Calculated properties

cubic AgAuSn (space group F-43m, #216) by DFT-HSE06 (remark: doubtful: it includes the strain energy of another functional's geometry) => formation energy from the elements -0.05 eV atom⁻¹
tetragonal ZnY₂SiN₄ (space group I-42m, #121) by RPA@r2SCAN (remark: doubtful: it includes the strain energy of another functional's geometry) => formation energy from the elements -1.04 eV atom⁻¹
tetragonal Ti₂FeRuCo₂Al₂ (space group P-4m2, #115) by SevenNet-l3i5 (machine-learned potential) => formation energy from the elements -0.68 eV atom⁻¹
tetragonal DyIrInGa₄ (space group P4/mmm, #123) by SevenNet-l3i5 (machine-learned potential) => formation energy from the elements -0.54 eV atom⁻¹
rhombohedral ZrNb₃Os (space group R3m, #160) by DFT-r2SCAN => formation energy from the elements -0.19 eV atom⁻¹
tetragonal Rb₂CuAuC₄ (space group P4/mmm, #123) by r2SCAN+D3(BJ) => formation energy from the elements 0.20 eV atom⁻¹
CaSnTi2O6 (space group P4mm) by r2SCAN+rVV10 => formation energy from the elements -2.97 eV atom⁻¹
Mg6Si2NF (space group Fm-3m) by DFT (LDA) => formation energy from the elements -0.78 eV atom⁻¹
monoclinic In₂HgTe₂ (space group P2₁/m, #11) by DFT (LDA) (remark: doubtful: it includes the strain energy of another functional's geometry) => formation energy from the elements -0.18 eV atom⁻¹
Mg2Fe3Ga (space group R-3m) by DFT-PBEsol => formation energy from the elements -0.02 eV atom⁻¹
monoclinic Cu₂CdSnSTe₃ (space group Cm, #8) by MACE-MPA-0 (machine-learned potential) => formation energy from the elements -0.28 eV atom⁻¹
Mg3ZnS2Se2 (space group P3m1) by DFT-PBEsol => formation energy from the elements -1.14 eV atom⁻¹